{"compound": "Zr(0001) [P6₃/mmc] grown on Nd₂O₂S(0001) [P3̄m1]", "method": "r²SCAN+rVV10", "shortest distance across the interface [Å]": 2.06, "potential step due to the interface dipole [eV]": 1.92}
{"compound": "a-Y₀.₈In₀.₂O₁.₅/4H-SiC stack", "method": "dielectric-dependent PBE0", "remark": "a learned potential made the glass", "computed E_g,ins [eV]": 4.84}
{"compound": "In₀.₅Al₀.₅As–In₀.₅₆₂₅Ga₀.₄₃₇₅As heterointerface (substrate: InP(001))", "method": "HSE06+SOC", "CBO (In₀.₅₆₂₅Ga₀.₄₃₇₅As − In₀.₅Al₀.₅As) [eV]": -0.533, "VBO (In₀.₅Al₀.₅As − In₀.₅₆₂₅Ga₀.₄₃₇₅As) [eV]": -0.296, "computed band gap of In₀.₅Al₀.₅As [eV]": 1.43, "computed band gap of In₀.₅₆₂₅Ga₀.₄₃₇₅As [eV]": 0.601}
{"compound": "VN(100) [Fm3̄m] grown on Hf₃AlN(021) [Cmcm]", "method": "r²SCAN+rVV10", "work of separation W_sep [J m⁻²]": 3.69, "shortest distance across the interface [Å]": 1.97, "contact potential difference [eV]": -0.668}